DFT results

- RhMo2Ti2(110) surface in #139, 4.4 Å thick film: BEEF-vdW (remark: doubtful: it includes the strain energy of another functional's geometry) specific surface energy 2.41 J/m2
- Sr4Sb2O(100) surface in #107, 9.9 Å thick film: r²SCAN specific surface energy 0.75 J/m2
- Gd2B3C2(100) surface in #65, 8.5 Å thick film: MACE-MPA-0 (machine-learned potential) specific surface energy 1.51 J/m2
- Lu2Si2O7(010) surface in #14, 10.6 Å thick film: PBEsol+D3 (remark: doubtful: it includes the strain energy of another functional's geometry) specific surface energy 1.47 J/m2
- GaMg8(001) surface in #139, 6.6 Å thick film: GGA-PBEsol specific surface energy 0.80 J/m2
- Hg2U(10-10) surface in #191, 17.6 Å thick film: PBEsol+SOC (remark: doubtful: the reference from which the result counts may be unsound) specific surface energy 1.11 J/m2
- Rb2NaRhCl6 in P-3m1, (10-10) surface, 12.0 Å film: PET-OMAD-S (machine-learned potential) specific surface energy 0.09 J/m2
- Ni2GaGe2 in Pmmn, (100) surface, 6.0 Å film: HISS+SOC (remark: doubtful: it includes the strain energy of another functional's geometry) specific surface energy 1.11 J/m2
- RhRuZrHf(110) surface in #216, 9.1 Å thick film: HSE (remark: doubtful: it includes the strain energy of another functional's geometry) specific surface energy 1.75 J/m2
- MgPdAuZn in F-43m, (110) surface, 8.8 Å film: r²SCAN specific surface energy 1.07 J/m2
- Fe3As in Pm-3m, (111) surface, 8.3 Å film: WC (remark: doubtful: it includes the strain energy of another functional's geometry) specific surface energy 1.37 J/m2
- Ni(111) surface, 10.0 Å thick film: GGA-PBEsol specific surface energy 2.29 J/m2; vs observed: Ni (Fm-3m): mean surface energy = 2.28 J/m² (solid-vapor surface)
- ZnNiCoTi(110) surface in #216, 4.1 Å thick film: SevenNet-l3i5 (machine-learned potential) specific surface energy 1.38 J/m2
- Cu3AgTi2(11-20) surface in #156, 5.4 Å thick film: GGA-PBEsol specific surface energy 1.63 J/m2
- GaInZn2Sr(100) surface in #107, 6.6 Å thick film: r2SCAN+SOC (remark: doubtful: it includes the strain energy of another functional's geometry) specific surface energy 0.91 J/m2
- Nb6Mo5Ru in Immm, (001) surface, 20.3 Å film: rev-vdW-DF2 (remark: doubtful: it includes the strain energy of another functional's geometry) specific surface energy 3.03 J/m2
- IrMo(110) surface in #123, 7.7 Å thick film: r2SCAN+SOC specific surface energy 3.35 J/m2
- CuBO2(110) surface in #122, 12.2 Å thick film: LDA (remark: doubtful: it includes the strain energy of another functional's geometry) specific surface energy 0.94 J/m2
- SnPtRuSc(100) surface in #119, 10.7 Å thick film: r2SCAN+SOC specific surface energy 1.69 J/m2
- SrIn2N2 in P63/mmc, (11-20) surface, 3.5 Å film: LDA (remark: doubtful: it includes the strain energy of another functional's geometry) specific surface energy 0.97 J/m2
- NaAcTe2 in R-3m, (11-20) surface, 9.4 Å film: GGA-PBEsol specific surface energy 0.57 J/m2
- SnCu3(11-20) surface in #194, 5.5 Å thick film: HSE (remark: doubtful: it includes the strain energy of another functional's geometry) specific surface energy 1.01 J/m2
- VCsSe2(100) surface in #15, 10.5 Å thick film: HSE (remark: doubtful: it includes the strain energy of another functional's geometry) specific surface energy 0.17 J/m2
- Pb4SSe3 in C2/m, (010) surface, 4.3 Å film: LDA specific surface energy 0.35 J/m2